formula & case & theory & remark & effective coordination number in cation layer 2 from the surface, averaged over both faces \\
\hline
freestanding Ga$_{2}$O$_{3}$ membrane with (001) faces and 6 cation layers, taken from the β polymorph (C2/m) & indexed on a 12.2 × 3.0 × 5.8 Å cell, at -2% biaxial strain, bare & r2SCAN+rVV10 & not checked against measurements & 4.9 \\